Crystal  Case  Theory  Remark  Result
amorphous 3:1:1 indium-gallium-zinc oxide  O atom (bonded to 2 In and 1 Ga; 2.45 Å from the defect) at an O vacancy with one H 2.2 Å away (charge -1; as H on metal; the missing O was bonded to 2 In and 1 Zn; the metals nearest to the vacant site are In at 1.6 Å, Zn at 1.7 Å, In at 2.4 Å, Ga at 3.3 Å and In at 3.5 Å)  HSE06 on r2SCAN geometries  such values missed their lab check; a learned potential made the glass; it may ionize in a larger cell; metals trap two of the electrons, and in HSE06 such forms are almost never as stable as charge +1  C_Q (e²qQ/h) of ¹⁷O 5.53 MHz
a-InZnO (In:Zn = 1:5)  O atom (bonded to 2 In and 2 Zn; 2.85 Å from the defect) at an O vacancy (charge 0; the missing O was bonded to 4 Zn; nearest metals Zn at 1.6 Å, Zn at 1.7 Å, Zn at 1.8 Å, Zn at 2.5 Å and In at 3.0 Å)  LAK on r2SCAN geometries  such values missed their lab check; a learned potential made the glass; it may ionize in a larger cell  C_Q (e²qQ/h) of ¹⁷O 2.55 MHz
amorphous In-Ga oxide (In:Ga = 2:1)  O atom (bonded to 3 In; 1.83 Å from the defect) at interstitial H (charge +1; as a hydroxyl; nearest metals In at 2.5 Å, In at 2.5 Å, In at 2.6 Å, In at 2.9 Å and Ga at 3.0 Å)  HSE06 on r2SCAN geometries  such values missed their lab check; a learned potential made the glass  C_Q (e²qQ/h) of ¹⁷O 4.97 MHz
amorphous 1:1:4 indium-gallium-zinc oxide  O atom (bonded to 1 In, 1 Ga and 2 Zn; 3.68 Å from the defect) at an O vacancy (charge 0; the missing O was bonded to 1 Ga and 2 Zn; nearest metals Ga at 1.5 Å, Zn at 1.7 Å, Zn at 2.2 Å, Zn at 3.1 Å and Zn at 3.2 Å)  LAK on r2SCAN geometries  such values missed their lab check; a learned potential made the glass  C_Q (e²qQ/h) of ¹⁷O 2.58 MHz
amorphous In-Ga oxide (In:Ga = 3:1)  O atom (bonded to 3 In and 1 Ga; 2.64 Å from the defect) at interstitial H (charge -1; as H on metal; nearest metals Ga at 1.6 Å, Ga at 2.9 Å, In at 2.9 Å, In at 3.0 Å and Ga at 3.2 Å)  LAK on r2SCAN geometries  such values missed their lab check; a learned potential made the glass; usually not the lowest form at this charge  C_Q (e²qQ/h) of ¹⁷O 1.42 MHz
amorphous 1:3:2 indium-gallium-zinc oxide  O atom (bonded to 2 Ga and 1 Zn; 2.60 Å from the defect) at an O vacancy with one H 2.5 Å away (charge -1; as H on metal; the missing O was bonded to 2 In, 1 Ga and 1 Zn; the metals nearest to the vacant site are In at 1.8 Å, In at 1.9 Å, Ga at 2.3 Å, Zn at 2.5 Å and Zn at 3.7 Å)  HSE06 on r2SCAN geometries  such values missed their lab check; a learned potential made the glass; metals trap two of the electrons, and in HSE06 such forms are almost never as stable as charge +1  C_Q (e²qQ/h) of ¹⁷O -4.79 MHz
amorphous InGaZnO4 (cooled at 270 K/ps)  O atom (bonded to 2 In and 2 Zn; to 3 In and 1 Zn without the defect; 2.26 Å from the defect) at an O vacancy with one H 4.6 Å away (charge +1; as H on metal; the missing O was bonded to 1 In and 3 Zn; the metals nearest to the vacant site are Zn at 1.9 Å, Zn at 2.3 Å, In at 2.6 Å, Zn at 2.9 Å and Ga at 3.2 Å)  LAK on r2SCAN geometries  such values missed their lab check; a learned potential made the glass; includes a lasting rearrangement of the glass  C_Q (e²qQ/h) of ¹⁷O 2.56 MHz
amorphous In-Zn oxide (In:Zn = 5:1)  O atom (bonded to 4 In; 3.56 Å from the defect) at an O vacancy holding two H (charge +2; as one H on metal and a hydroxyl; the missing O was bonded to 3 In; nearest metals In at 2.0 Å, In at 2.3 Å, In at 2.7 Å, Zn at 2.8 Å and In at 3.5 Å)  LAK on r2SCAN geometries  such values missed their lab check; a learned potential made the glass  C_Q (e²qQ/h) of ¹⁷O 1.92 MHz
amorphous Ga-Zn oxide (Ga:Zn = 1:5)  O atom (bonded to 1 Ga and 3 Zn; 3.04 Å from the defect) at interstitial H (charge -1; as a hydroxyl; nearest metals Ga at 2.2 Å, Ga at 2.5 Å, Zn at 2.6 Å, Zn at 2.6 Å and Zn at 2.9 Å)  r2SCAN  such values missed their lab check; a learned potential made the glass; it may ionize in a larger cell; metals trap two of the electrons, and in HSE06 such forms are almost never as stable as charge +1  C_Q (e²qQ/h) of ¹⁷O 3.21 MHz; electric field gradient asymmetry parameter 0.61
amorphous In-Zn oxide (In:Zn = 2:1)  O atom (bonded to 3 In and 1 Zn at 1.98 to 2.59 Å), defect-free, quenched sample 4  r2SCAN with semicore states  such values missed their lab check; a learned potential made the glass  C_Q (e²qQ/h) of ¹⁷O -2.21 MHz
amorphous 2:3:1 indium-gallium-zinc oxide  O atom (bonded to 2 Ga and 1 Zn; 2.71 Å from the defect) at an O vacancy (charge 0; the missing O was bonded to 2 Ga and 1 Zn; nearest metals Ga at 0.9 Å, Ga at 2.0 Å, Zn at 2.2 Å, Zn at 2.9 Å and Ga at 3.2 Å)  r2SCAN  such values missed their lab check; a learned potential made the glass; includes a lasting rearrangement of the glass  C_Q (e²qQ/h) of ¹⁷O 4.67 MHz; electric field gradient asymmetry parameter 0.53
a-GaZnO (Ga:Zn = 2:1)  O atom (bonded to 2 Ga and 2 Zn at 1.88 to 2.14 Å), undefected host, quenched structure no. 6  r2SCAN with semicore states  such values missed their lab check; a learned potential made the glass  C_Q (e²qQ/h) of ¹⁷O -4.04 MHz
amorphous 3:2:1 indium-gallium-zinc oxide  O atom (bonded to 2 In and 1 Ga; to 2 In and 2 Ga without the defect; 2.90 Å from the defect) at an O vacancy holding one H (charge +1; as H on metal; the missing O was bonded to 1 In, 2 Ga and 1 Zn; nearest metals Ga at 1.9 Å, In at 2.4 Å, Zn at 2.5 Å, Ga at 2.6 Å and Ga at 3.5 Å)  LAK on r2SCAN geometries  such values missed their lab check; a learned potential made the glass  C_Q (e²qQ/h) of ¹⁷O 1.66 MHz
a-InZnO (In:Zn = 1:2)  O atom (neighbours In at 2.19 Å (which has 6 O), In at 2.19 Å (6 O), In at 2.26 Å (6 O), In at 2.39 Å (6 O); 2.49 Å from the defect) at interstitial H (charge -1; as H on metal; nearest metals Zn at 1.6 Å, In at 1.9 Å, Zn at 2.1 Å, Zn at 2.6 Å and Zn at 3.2 Å)  r2SCAN  such values missed their lab check; a learned potential made the glass; usually not the lowest form at this charge  C_Q (e²qQ/h) of ¹⁷O 2.72 MHz; electric field gradient asymmetry parameter 0.48
a-InGaO (In:Ga = 1:2)  O atom (bonded to 2 In and 1 Ga; 3.61 Å from the defect) at interstitial H (charge -1; as a hydroxyl; nearest metals Ga at 2.5 Å, Ga at 2.6 Å, In at 2.8 Å, In at 3.0 Å and In at 3.1 Å)  HSE06 on r2SCAN geometries  such values missed their lab check; a learned potential made the glass; metals trap two of the electrons, and in HSE06 such forms are almost never as stable as charge +1; includes a lasting rearrangement of the glass  C_Q (e²qQ/h) of ¹⁷O 6.32 MHz
amorphous Ga2O3  O atom (bonded to 3 Ga; 2.70 Å from the defect) at an O vacancy holding one H (charge -1; as H on metal; the missing O was bonded to 3 Ga; nearest metals Ga at 1.7 Å, Ga at 1.9 Å, Ga at 2.1 Å, Ga at 3.1 Å and Ga at 3.3 Å)  r2SCAN  such values missed their lab check; a learned potential made the glass; metals trap two of the electrons; includes a lasting rearrangement of the glass  C_Q (e²qQ/h) of ¹⁷O 6.00 MHz; electric field gradient asymmetry parameter 0.43
amorphous 2:1:3 indium-gallium-zinc oxide  O atom (bonded to 1 In and 3 Zn at 1.95 to 2.39 Å), undefected host, quenched structure no. 3  LAK on r2SCAN geometries  such values missed their lab check; a learned potential made the glass  C_Q (e²qQ/h) of ¹⁷O -2.14 MHz
a-InGaO (In:Ga = 1:5)  O atom (bonded to 1 In and 2 Ga; to 1 In and 1 Ga without the defect; 3.83 Å from the defect) at interstitial H (charge -1; as a hydroxyl; nearest metals Ga at 2.6 Å, In at 2.7 Å, Ga at 2.8 Å, Ga at 2.9 Å and Ga at 3.2 Å)  LAK on r2SCAN geometries  such values missed their lab check; a learned potential made the glass; metals trap two of the electrons, and in HSE06 such forms are almost never as stable as charge +1; includes a lasting rearrangement of the glass  C_Q (e²qQ/h) of ¹⁷O 5.50 MHz
amorphous 1:4:1 indium-gallium-zinc oxide  O atom (bonded to 2 In and 2 Ga; to 1 In and 2 Ga without the defect; 3.45 Å from the defect) at an O vacancy (charge +2; the missing O was bonded to 1 In and 2 Ga; nearest metals Ga at 2.6 Å, In at 2.6 Å, Ga at 2.8 Å, Ga at 3.0 Å and Ga at 3.2 Å)  r2SCAN  such values missed their lab check; a learned potential made the glass  C_Q (e²qQ/h) of ¹⁷O -2.43 MHz; electric field gradient asymmetry parameter 0.57
amorphous 10:1:1 indium-gallium-zinc oxide  O atom (bonded to 3 In; 3.47 Å from the defect) at an O vacancy with one H 2.5 Å away (charge -1; as H on metal; the missing O was bonded to 2 In and 1 Ga; the metals nearest to the vacant site are In at 1.4 Å, Ga at 1.6 Å, In at 2.2 Å, In at 3.2 Å and In at 3.5 Å)  HSE06 on r2SCAN geometries  such values missed their lab check; a learned potential made the glass; metals trap two of the electrons, and in HSE06 such forms are almost never as stable as charge +1  C_Q (e²qQ/h) of ¹⁷O 4.82 MHz
amorphous In-Zn oxide (In:Zn = 1:1)  O atom (bonded to 3 In; 3.11 Å from the defect) at an O vacancy holding two H (charge 0; as two H on metals; the missing O was bonded to 3 In and 1 Zn; nearest metals Zn at 1.9 Å, In at 2.1 Å, In at 2.2 Å, In at 2.8 Å and In at 3.0 Å)  r2SCAN  such values missed their lab check; a learned potential made the glass  C_Q (e²qQ/h) of ¹⁷O 5.59 MHz; electric field gradient asymmetry parameter 0.45
amorphous form of In2O3  O atom (of a hydroxyl; neighbours In at 2.24 Å (which has 5 O), In at 2.33 Å (6 O), In at 2.34 Å (6 O); H at 0.971 Å; 0.97 Å from the defect) at interstitial H (charge -1; as a hydroxyl; nearest metals In at 2.5 Å, In at 2.6 Å, In at 2.6 Å, In at 2.7 Å and In at 3.0 Å)  LAK on r2SCAN geometries  such values missed their lab check; a learned potential made the glass; it may ionize in a larger cell; metals trap two of the electrons, and in HSE06 such forms are almost never as stable as charge +1; includes a lasting rearrangement of the glass  C_Q (e²qQ/h) of ¹⁷O -5.75 MHz; electric field gradient asymmetry parameter 0.25
amorphous 1:1:2 indium-gallium-zinc oxide  O atom (bonded to 2 Ga and 1 Zn at 1.86 to 1.93 Å), undefected host, quenched structure no. 8  LAK on r2SCAN geometries  such values missed their lab check; a learned potential made the glass  C_Q (e²qQ/h) of ¹⁷O 4.89 MHz
a-InGaO (In:Ga = 1:1)  O atom (neighbours In at 2.22 Å (which has 5 O), In at 2.24 Å (5 O), Ga at 2.24 Å (5 O), In at 2.30 Å (5 O); 2.42 Å from the defect) at an O vacancy (charge +2; the missing O was bonded to 2 In and 1 Ga; nearest metals In at 1.9 Å, In at 2.3 Å, Ga at 2.6 Å, Ga at 3.1 Å and In at 3.2 Å)  HSE06 on r2SCAN geometries  such values missed their lab check; a learned potential made the glass  C_Q (e²qQ/h) of ¹⁷O -3.51 MHz; electric field gradient asymmetry parameter 0.69